## hafnium(IV) silicate in I4_1/amd, tetragonal, Sb diffusing interstitially, path: the lowest for long-range travel along one line, charge +3
DFT-HSE06 results
remark: a rival form or path lies close; not checked against measurements
activation volume for migration (positive when the barrier increases with pressure): -2.4 Å3
strain derivative of the migration barrier for biaxial strain in the (001) plane (tensile positive): 17 meV/%
strain sensitivity of the diffusion (migration) barrier, ∂E_m/∂ε, uniaxial stress along [100], tension positive: 8 meV/%

## amorphous indium gallium zinc oxide with an atomic ratio of In:Ga:Zn = 1:4:1, O atom (bonded to 1 In and 2 Ga; 2.96 Å from the defect) at an O vacancy holding one H (charge +1; as H on metal; the missing O was bonded to 2 Ga and 1 Zn; nearest metals Ga at 1.9 Å, Ga at 1.9 Å, Zn at 2.3 Å, Zn at 3.6 Å and Zn at 3.7 Å)
HSE06 on r2SCAN geometries results
remark: such values missed their lab check; a learned potential made the glass
¹⁷O quadrupole coupling C_Q (eQV_zz/h): 5.57 MHz

## Cl on S's site beside Cl on S's site across the layer in free-standing monolayer 2H-WS2
DFT-HSE06 results
remark: a lower bound, as the guest's own compounds aren't counted; not checked against measurements
formation energy at q = 0 under tungsten-rich conditions with Cl2 gas as the chlorine source: 0.70 eV
formation energy at q = 0 under sulfur-rich conditions with Cl2 gas as the chlorine source: 3.44 eV

## otherwise clean Si(001)-2×1, reaction SnCl3* → SnCl2* + Cl* (decomposition of an adsorbed fragment; the group's Cl moves to a surface Si atom that is three or more bonds from its site, and its Sn atom bonds to a surface Si atom that is three or more bonds from its site) at the two atoms of one dimer (Si-SnCl3 and Si-Cl), 2.36 nm² cell
RPBE//r2SCAN+rVV10 results
remark: r2SCAN+rVV10 missed its lab check on barriers; a higher saddle may lie on the way; may be too high, as neighbouring dimers tilt alike at a saddle; the saddle covers only a later part of the step; the surface rearranged as it relaxed
reaction barrier referenced to the starting point of the path: 0.05 eV
overall reaction barrier, maximum energy rise from any state to a subsequent state: 0.06 eV

## a shorted capacitor of wurtzite Al0.67Sc0.33N (0001) between Pt(111) electrodes, 8 cation planes thick, ordered alloy with zigzag chains of the rarer cation, fcc Pt strained to fit the film, abrupt single-domain model, with Ru in place of the metal of the electrode's first plane at its top interface, polarized away from the top interface
RPBE on r2SCAN+rVV10 geometries results
remark: not checked against measurements; an electrode reconstructed
electric field across the film thickness (negative when opposing the polarisation): 3.3 MV/cm

## bare rutile SnO2(110), etch step Br2(g) → Br (on 1 O) + Br (on 1 Sn) (Br2 breaking its Br-Br bond), 1.29 nm² cell
r2SCAN+rVV10 results
remark: sensitive to the slab's thickness; charges from the smooth valence density
Bader charge summed over all atoms from the incoming gas in the adsorbed-product configuration: -0.15 e

## monoclinic ZrO2 in P21/c, Si on Zr's site next to Ta on Zr's site, charge -1
DFT-r2SCAN results
Bader partial charge q on one zirconium atom lying 3.8 Å from the defect center: 2.64 e
Bader partial charge q on one zirconium atom lying 4.3 Å from the defect center: 2.65 e
Bader partial charge q on one oxygen atom lying 4.3 Å from the defect center: -1.30 e
Bader partial charge q on one oxygen atom lying 4.9 Å from the defect center: -1.36 e
Bader partial charge q on one zirconium atom lying 5.0 Å from the defect center: 2.65 e
Bader partial charge q on one oxygen atom lying 5.5 Å from the defect center: -1.36 e

## β-phase Si3N4 (0001) surface with areal densities of 6.0 NH2/nm² and 6.0 NH/nm², band of the Mo-C stretch of C bonded to Mo and O (mixed with the torsion of NH2 bonded to Si; the lower in wavenumber of 2 such; one mode per cell) at the reacting site after the step Mo(CO)6 → Mo(CO)5* + CO, cell area 1.5 nm²
r2SCAN+rVV10 results
remark: such values missed their lab check in r2SCAN+rVV10; the product may have lower forms; less sure, as it couples to atoms that were held
harmonic wavenumber: 424 1/cm
harmonic wavenumber with deuterium substituted for hydrogen: 424 1/cm

## nickel monosilicide in Pnma, orthorhombic, F-O pair (F off-centre on a vacant Si site and O off-centre on a vacant Ni site), MnP type structure, 96-site supercell, 2.47 Å apart, on lattice sites 2.26 Å apart, sharing no host neighbours, F beside 2 Ni, O beside 3 Si
DFT-r2SCAN results
shortest O-Si interatomic distance: 1.79 angstrom
distance of the oxygen atom from its nominal lattice position: 1.08 angstrom

## monoclinic hafnium(IV) oxide in P2_1/c, monoclinic, S(O)-Sr(Hf) pair, charge +2, on the O site with 3 Hf at 2.04 to 2.14 Å, atom: Sr with 7 O at 2.22 to 2.82 Å and 1 S at 3.00 Å, part of the defect
DFT-r2SCAN results
ground-state q_Bader(Sr): 1.60 e

## amorphous In-Zn oxide (In:Zn = 5:1), O atom (neighbours In at 2.11 Å (which has 5 O), In at 2.25 Å (6 O), In at 2.30 Å (5 O), In at 2.34 Å (6 O); 2.25 Å from the defect) at an O vacancy (charge +2; the missing O was bonded to 4 In; nearest metals In at 2.3 Å, In at 2.7 Å, In at 2.7 Å, In at 2.8 Å and In at 3.4 Å)
r2SCAN ΔSCF results
remark: not checked against measurements; a learned potential made the glass; without the cell's charged background, about 0.2 eV higher per unit of positive charge
O 1s core-level binding energy shift relative to the O average in the defect-free film: 0.92 eV

## gas-phase dissociative ionization e⁻ + Pt(CO)2(NCMe) → Pt(CO)(NCMe) + CO⁺ + 2 e⁻, NCMe: acetonitrile
CCSD(T)//ωB97X-D3(BJ) results
remark: not checked against measurements
E_th (thermochemical, 0 K): 14.53 eV